Compound, Symmetry, Case, Method, Remark, Result, measured
O6PbTa2, "P4/mmm, tetragonal", -, HLE16, -, mean clamped-ion dielectric constant 5.872; directionally averaged long-wavelength refractive index 2.423; birefringence (ne − no) -0.034, -
NaLuAs2O7, C2, on the lattice of NaScAs2O7, PBEsol, -, static dielectric constant ε0 10.9, -
NbPdTi2, "Fm-3m, cubic", -, SevenNet-0 (machine-learned potential), -, polycrystalline longitudinal sound velocity 4.597 km/s; transverse elastic wave velocity in the polycrystal 0.910 km/s; ΘD (elastic) 121.7 K, -
CaK2S4Sn2, "C2/m, monoclinic", +3.6% biaxial strain parallel to (100), r²SCAN, without LO-TO splitting, top zone-centre optical mode 316 1/cm, -
Fr4K2I5Br, C2/m, -, PBEsol, -, transverse elastic wave velocity in the polycrystal 1.033 km/s; ΘD (elastic) 92.28 K, -
AuLiMoO4, "I-4, tetragonal", -, PBEsol, doubtful: two programs disagree under PBEsol, harmonic average of the effective mass of holes over crystal directions 8.724 m_e, -
AlClS, "P3m1, trigonal", "[1-100] axis strained by +1.5%, remaining dimensions unchanged", revTPSS, -, calculated E_gap 3.82 eV, -
AlIn2P2Sb, "P-3m1, trigonal", -, PBEsol+D3, -, electronic DOS in a window of about ±0.2 eV centered on the Fermi energy 0.384 states/eV per atom, -
ZrRhPdAg, Pmmm, -, r²SCAN, -, ρ 10.43 g/cc; average nearest-neighbor distance 2.754 Å; lattice parameter a 3.722 Å; unit-cell parameter b 4.059 Å; length of lattice vector c 4.306 Å; mean Ag-site bond distance (CN = 12) 2.853 Å, -
MoP4Ta2W, "Pmm2, orthorhombic", -, PBEsol, -, formation energy from the elements -0.82 eV per atom, -
LaScO3, P-6m2, -, r²SCAN, -, ρ 4.131 g/cc; average nearest-neighbor distance 2.221 Å; lattice parameter a 5.979 Å; length of lattice vector c 3.011 Å; mean Sc-site bond distance (CN = 6) 2.174 Å, "LaScO3 (perovskite, Pnma): density = 5.786 g/cm³ (from unit-cell volume)"
Cd2STe, "P3m1, trigonal", -, GAM, -, lowest zone-center optical phonon frequency (negative if imaginary) 26.08 1/cm, -
HgSe2Zn, "P-4m2, tetragonal", -, HSE06, -, calculated E_gap 0.89 eV, -
I2KO6Rb, "Pm, monoclinic", -, vdW-DF3-opt2, -, conduction-band effective mass 0.43 m_e, -
Ba4S3Se, "Pm-3m, cubic", -, PET-MAD-S 1.6+D3(BJ) (machine-learned potential), -, volume per atom 33.4 A^3/atom, -
AlGaTe3, "P21/m, monoclinic", -, r²SCAN+D3(BJ), -, mean Al-site bond distance (CN = 5) 2.736 Å, -
CoMg2Zn3, "R-3m, rhombohedral", -, r²SCAN-L, -, electronic DOS in a window of about ±0.4 eV centered on the Fermi energy 0.474 states/eV per atom, -
Ca2GaO6Sb, "I4/m, tetragonal", -, r²SCAN, -, volume per atom 11.5 A^3/atom, -
CoNi5, P4/mmm, -1.6% uniaxial strain along [110], r²SCAN, -, average Poisson strain 0.634 %, -
LaSiZn, "P4/nmm, tetragonal", -, HISS, -, calculated E_gap 0.00 eV, -
MgS, "P63mc, hexagonal", -, LDA, -, total energy with respect to the P42/mnm structure -33.08 meV/atom, -
NPtTi2, "R-3m, rhombohedral", -, r²SCAN, -, "electronic DOS in a window of about ±0.2 eV centered on the Fermi energy 0.536 states/eV per atom; avg. Fermi velocity vF 3.728 10⁵ m/s; isotropically averaged Drude plasma energy 4.396 eV; ħω_p,ab 5.136 eV; mean ρ0 × λ over crystal directions 11.70 10⁻¹⁶ Ω m²; bulk resistivity × MFP, basal plane 8.676 10⁻¹⁶ Ω m²", -
Cu8Ni, "I4/mmm, tetragonal", -, PBEsol, without LO-TO splitting, top zone-centre optical mode 241 1/cm, -
InRh2Zn, "P4/mmm, tetragonal", +2% biaxial strain parallel to (110), r²SCAN, -, volume per atom 15.2 A^3/atom, -